DFT results

clean Ru(0001) surface, C atom (bonded to 3 H and Si; one of 3 alike) of intact adsorbed SiMe3F, adsorbate coverage of 0.99 per nm² by RPBE ΔSCF on r2SCAN+rVV10 geometries (remark: not checked against measurements; at best metastable, as a reacted form is lower) => core-level C 1s binding-energy shift (relative to C bonded to 3 H and Si in gaseous SiMe3F, after adding the adsorbate-free surface's work function) -1.10 eV
Mo(110) slab with a p(2×1) array of O adatoms in threefold-coordinated hollows (½ monolayer), C atom (in C2H6N; bonded to 3 H and N; one of 2 alike) of reacted ZrCp(NMe2)3 (split into C9H17N2Zr (on Mo and O) and C2H6N (on Mo)), adsorbate coverage of 0.89 per nm² by r2SCAN ΔSCF on r2SCAN+rVV10 geometries (remark: not checked against measurements; other products may be lower) => C 1s core-level shift with respect to C bound to 3 H and N in gaseous ZrCp(NMe2)3 after adding the adsorbate-free surface's work function -0.49 eV, initial-state part of the C 1s shift (relative to C bonded to 3 H and N in gaseous ZrCp(NMe2)3, after adding the adsorbate-free surface's work function) 1.65 eV, final-state (screening) part of the C 1s shift (relative to C bonded to 3 H and N in gaseous ZrCp(NMe2)3, after adding the adsorbate-free surface's work function) -2.14 eV
am-SiO₂ with a surface OH concentration of 4.1 per nm², C atom (in a molecule with no bond to the surface; bonded to 3 H and Si; one of 3 alike) of intact adsorbed SiMe3(OMe), adsorbate coverage of 0.69 per nm² by PBEsol ΔSCF on r2SCAN+rVV10 geometries (remark: not checked against measurements; one small patch, and a learned potential made the glass; the surface is metastable, as it has a lower form) => core-level C 1s binding-energy shift (relative to C bonded to 3 H and Si in gaseous SiMe3(OMe)) -0.46 eV
am-InGaZnO₄ with a surface OH concentration of 6.9 per nm², C atom (in C6H18HfN3; bonded to 3 H and N; C-N 1.45 Å; one of 5 alike) of the adsorbed product of the step O-H* + Hf(NMe2)4 → O-Hf(NMe2)3* + HNMe2, adsorbate coverage of 0.86 per nm² by HSE06 ΔSCF on r2SCAN+rVV10 geometries (remark: not checked against measurements; one small patch, and a learned potential made the glass; the surface is metastable, as it has a lower form; the product may have lower forms) => C 1s BE shift from C attached to 3 H and one N in TDMAHf vapor -0.95 eV
SiO2 on the polar faces of 4H-SiC (model 4), C atom (bonded to 3 Si at 1.79 to 1.80 Å; 2.0 Å from the defect's centre; 3.1 Å into the 4H-SiC from the interface at the C face (000-1) of 4H-SiC) at a Si vacancy (charge -2; spin moment 2 μB; 3.9 Å into the 4H-SiC from the interface at the C face (000-1) of 4H-SiC) in a stack by PBEsol ΔSCF on HSE06 geometries (remark: atoms' shifts narrowly missed their lab check; one small model of the interface; the mean of any spin-split line) => change in the same atom's C 1s binding energy on introducing the defect -2.43 eV
OH-terminated m-HfO₂(-111) (terminal OH: 2.3 nm⁻², bridging OH: 2.3 nm⁻²), C atom (bonded to 3 H and C; one of 6 alike) of intact adsorbed SiH2(NHtBu)2, adsorbate coverage of 0.76 per nm² by HSE06 ΔSCF on r2SCAN+rVV10 geometries (remark: not checked against measurements) => core-level C 1s binding-energy shift (relative to C bonded to 3 H and C in gaseous SiH2(NHtBu)2) -0.73 eV
bare α-Al2O3(0001), C atom (bonded to 3 H and C; one of 2 alike) of intact adsorbed AlMe2(OiPr), coverage 0.73 per nm² by HSE06 ΔSCF on r2SCAN+rVV10 geometries (remark: not checked against measurements; at best metastable, as a reacted form is lower) => chemical shift of the C 1s binding energy against C with 3 H and one C as neighbours in the free AlMe2(OiPr) molecule -0.26 eV
H-terminated Si(111) (one H per top-layer Si atom), C atom (in C5H9O2; bonded to H and 2 C) of reacted acetylacetone (enol) (turned into C5H9O2 (with H from the slab, on Si)), adsorbate coverage of 0.87 per nm² by PBEsol ΔSCF on r2SCAN+rVV10 geometries (remark: not checked against measurements; other products may be lower) => C 1s CLS vs. gaseous acetylacetone (C site bonded to H and 2 C) -1.64 eV
Ir(111)-(2×2)-O (θ = 1/4, fcc sites), C atom (in C9H15Pt; bonded to 2 H and C, and to Ir of the surface) of the adsorbed product of the step Pt(MeCp)Me3 → C9H15Pt* + H* (Pt(MeCp)Me3 dissociates at a C-H bond of the ring's methyl), adsorbate coverage of 0.98 per nm² by r2SCAN ΔSCF on r2SCAN+rVV10 geometries (remark: not checked against measurements; the product may have lower forms) => core-level C 1s binding-energy shift (relative to C bonded to 3 H and C in gaseous Pt(MeCp)Me3, after adding the adsorbate-free surface's work function) -1.56 eV, initial-state part of the C 1s shift (relative to C bonded to 3 H and C in gaseous Pt(MeCp)Me3, after adding the adsorbate-free surface's work function) 1.60 eV, final-state (screening) part of the C 1s shift (relative to C bonded to 3 H and C in gaseous Pt(MeCp)Me3, after adding the adsorbate-free surface's work function) -3.16 eV
bare Rh(111), C atom (bonded to 3 H and C; C-C 1.51 Å) of intact adsorbed acetylacetone (enol), coverage 1.01 per nm² by RPBE ΔSCF on r2SCAN+rVV10 geometries (remark: not checked against measurements) => core-level C 1s binding-energy shift (relative to C bonded to 3 H and C in gaseous Hacac, 1.50 Å from its heavy neighbour, after adding the adsorbate-free surface's work function) -1.52 eV
pristine (010) facet of Pnma NiSi (smallest lattice constant b), C atom (in C4F6, which has no bond to the surface; bonded to F and 2 C; one of 2 alike) of reacted octafluorocyclobutane (split into C4F6 (with no bond to the surface) and 2 × F (on Si)), adsorbate coverage of 0.89 per nm² by r2SCAN ΔSCF on r2SCAN+rVV10 geometries (remark: not checked against measurements; the thin slab distorts; the surface is metastable, as it has a lower form; other products may be lower; a charge-transfer final state, so the main line may lie higher) => core-level C 1s binding-energy shift (relative to C bonded to 2 F and 2 C in gaseous C4F8, after adding the adsorbate-free surface's work function) -4.85 eV, final-state (screening) part of the C 1s shift (relative to C bonded to 2 F and 2 C in gaseous C4F8, after adding the adsorbate-free surface's work function) -2.87 eV
pristine (0001) facet of β-phase Si₃N₄, C atom (in C2H5O; bonded to 2 H, O and C) of reacted EtOH (split into C2H5O (on Si) and H (on N)), adsorbate coverage of 0.67 per nm² by PBEsol ΔSCF on r2SCAN+rVV10 geometries (remark: not checked against measurements; the surface is metastable, as it has a lower form; other products may be lower) => core-level C 1s binding-energy shift (relative to C bonded to 2 H, O and C in gaseous EtOH) -1.04 eV
clean Co(0001) surface, C atom (in C10H9Ru; bonded to 2 C and Ru, and to 3 Co of the surface) of reacted RuCp2 (split into C10H9Ru (on Co) and H (on Co)), adsorbate coverage of 1.19 per nm² by r2SCAN ΔSCF on r2SCAN+rVV10 geometries (remark: not checked against measurements; other products may be lower) => C 1s CLS (reference: C bonded to H, 2 C and Ru in RuCp2 gas, adsorbate-free surface WF added) -0.89 eV, initial-state part of the C 1s shift (relative to C bonded to H, 2 C and Ru in gaseous RuCp2, after adding the adsorbate-free surface's work function) 1.79 eV, final-state (screening) part of the C 1s shift (relative to C bonded to H, 2 C and Ru in gaseous RuCp2, after adding the adsorbate-free surface's work function) -2.68 eV
bare (110) face of RuAl, C atom (bonded to H, 2 C and Ni, and to Ru of the surface; one of 2 alike) of intact adsorbed NiCp2, adsorbate coverage of 1.00 per nm² by RPBE ΔSCF on r2SCAN+rVV10 geometries (remark: not checked against measurements; partly dissociated, with a bond stretched by over 18%) => shift in C 1s core ionisation energy (binding energy plus adsorbate-free surface work function) relative to carbon attached to 4 H in CH₄ gas -1.99 eV
clean Cu(111) surface, C atom (bonded to 3 H and N; one of 2 alike) of intact adsorbed 1,3-dimethylimidazol-2-ylidene, adsorbate coverage of 1.14 per nm² by PBEsol ΔSCF on r2SCAN+rVV10 geometries (remark: not checked against measurements; the hole is probably overscreened in this small cell) => core-level C 1s binding-energy shift (relative to C bonded to 3 H and N in gaseous IMe, after adding the adsorbate-free surface's work function) -0.68 eV
clean W(110) surface, C atom (in C10H10Hf; bonded to H and 2 C, and to 2 W of the surface; one of 2 alike) of reacted HfCp2Me2 (split into C10H10Hf (on W) and 2 × CH3 (on W)), adsorbate coverage of 0.88 per nm² by PBEsol ΔSCF on r2SCAN+rVV10 geometries (remark: not checked against measurements; other products may be lower) => core-level C 1s binding-energy shift (relative to C bonded to H, 2 C and Hf in gaseous HfCp2Me2, after adding the adsorbate-free surface's work function) -0.55 eV